Simulation summary

PBEsol+D3 run on Al₃PAsSb in P3m1, no. 156, neutral vacant arsenic site (Va_As), 24-atom cell, μi = μi(pure element) (remark: doubtful: it includes the strain energy of another functional's geometry) finished: defect formation energy = 3.9 eV
r2SCAN run on CdCu₃O₄ in P3m1, no. 156, neutral vacant copper site (Va_Cu) (site 3 of 3), 32-atom cell, μi = μi(pure element) (remark: doubtful) finished: defect formation energy = 1.7 eV